HISS gives an O vacancy with added NH near the interface of amorphous SiO₂ on amorphous InGaZnO₄ (0.3 Å deep in a-SiO₂, measured from interface 1) (remark: one site in one model; a metastable level in HSE06; the passivant doesn't stay bonded at the defect; includes a wider rearrangement of the stack; the same calculation in HSE06 missed its lab check) a +2/+1 trap level above the valence band edge of amorphous InGaZnO₄ of 2.17 eV.